Q: What does SevenNet-0 (machine-learned potential) give for MgSiN2 in P3m1?
A: The volume per atom is 11.2 Å3/atom.